## hexagonal lanthanum(III) oxide, phosphorus substituting for oxygen (4-fold site), 11.1% P doping
HSE06+D4 results
computed widest band gap in the vicinity of the Fermi level: 2.805 eV
computed highest occupied to lowest unoccupied eigenvalue gap: 0.000 eV
M_tot per cell: 1 Bohr magnetons
largest atomic spin magnetic moment: 0.517 Bohr magnetons
lab value: undoped La2O3 (hexagonal, P-3m1): band gap 5.8 eV

## Sn3PbGe2Si2 [Fmm2]
LDA results
DOS within ~0.4 eV of E_F: 0.153 states/eV per atom
E_mix (ref. Sn2GeSi and Pb2GeSi, both Pmm2): 13.01 meV/atom

## ordered Ge0.5Si0.5O2 [Cmmm], aluminum substituting for germanium, 1/4 substitution
PBE results
computed widest band gap in the vicinity of the Fermi level: 3.338 eV
computed highest occupied to lowest unoccupied eigenvalue gap: 0.000 eV

## GaAlBi2 [P3m1]
LDA results
DOS within ~0.4 eV of E_F: 0.077 states/eV per atom